a-ZrO2 covered by largely disordered AlCu, interfacial oxygen 4.5 nm⁻²; r2SCAN (remark: a learned potential made the glass; this method failed its lab check); effective work function (EWF): 3.622 eV
a-HfO2 covered by crystalline VC, interfacial oxygen 2 nm⁻²; r2SCAN (remark: a learned potential made the glass; this method failed its lab check); effective work function (EWF): 5.228 eV
a-Al2O3 covered by crystalline HfTi; r2SCAN (remark: a learned potential made the glass; this method failed its lab check); effective work function (EWF): 3.396 eV
a-HfO2 covered by crystalline Ta3Mo, interfacial oxygen 7 nm⁻²; r2SCAN (remark: a learned potential made the glass; this method failed its lab check); effective work function (EWF): 3.829 eV
a-ZrO2 covered by largely disordered Hf3Pd, interfacial oxygen 7 nm⁻²; r2SCAN (remark: a learned potential made the glass; this method failed its lab check); effective work function (EWF): 3.458 eV
a-HfO2 covered by crystalline Hf3ZrN4, interfacial oxygen 7 nm⁻²; r2SCAN (remark: a learned potential made the glass; this method failed its lab check); effective work function (EWF): 4.205 eV
a-HfSiO4 covered by Ag3In; r2SCAN (remark: a learned potential made the glass; this method failed a lab check: effective work function on HfO₂); effective work function (EWF): 4.177 eV
a-HfO2 covered by MoPt; r2SCAN (remark: a learned potential made the glass; this method failed a lab check: effective work function on HfO₂); effective work function (EWF): 4.248 eV